BP (F-43m, cubic)
functional: r2SCAN meta-GGA
q_Bader(B), 4-fold P-coordinated site: 0.72 e
q_Bader(P), 4-fold B-coordinated site: -0.72 e

substitutional boron on an ruthenium site in a-Ru37Ta37N26, mean value over the sites sampled
functional: r2SCAN meta-GGA
remark: a learned potential made the glass
q_Bader(B): -0.16 e
atomic volume of B from Bader analysis: 9.1 Å3
local magnetic moment of B: 0 μB
shortest B–X distance (X = any atom): 1.86 Å

h-BN (P63/mmc, hexagonal), C on the N site adjacent to O on the N site, at the measured lattice, charge 0, atom: B with 1 C at 1.43 Å, 1 N at 1.43 Å and 1 O at 1.54 Å, 1.4 Å from the defect
functional: r2SCAN meta-GGA
ground-state Bader charge of B: 2.09 e
change in B Bader charge relative to the perfect crystal: -0.13 e

clean c-TaN(100) with a distorted structure, B atom (bonded to 3 F, and to N of the surface) of intact adsorbed BF3, surface coverage 0.65 nm⁻²
functional: r2SCAN on r2SCAN+rVV10 geometries
remark: the thin slab distorts; the surface is metastable, as it has a lower form
Bader charge on B in the ground state: 2.40 e
net Bader charge of the core-ionized boron atom, core-hole charge included: 1.91 e
gain in QTAIM electron population of the adsorbate due to the core hole (exaggerates the charge transfer): 0.93

GaN, B on the Ga site adjacent to In on the Ga site, charge 0, atom: B with 4 N at 1.62 to 1.69 Å, part of the defect
functional: r2SCAN meta-GGA
ground-state Bader charge of B: 2.18 e

AlN, B on the Al site adjacent to Li on the Al site, charge -2, atom: B with 4 N at 1.54 to 1.74 Å, part of the defect
functional: r2SCAN meta-GGA
ground-state Bader charge of B: 2.14 e

Ta2AlC (P63/mmc, hexagonal), B in an interstitial position, energetically preferred kick-out site, B on the C site with the C atom pushed off-lattice, B coordinated by 6 Ta
functional: r2SCAN meta-GGA
B Bader charge: -1.62 e
V_Bader(B): 11.0 Å3

B on Ta's site in amorphous Ta50N32O18, mean over sites
functional: r2SCAN meta-GGA
remark: a learned potential made the glass
q_Bader(B): -0.20 e
atomic volume of B from Bader analysis: 10.2 Å3
local magnetic moment of B: 0 μB
shortest B–X distance (X = any atom): 1.64 Å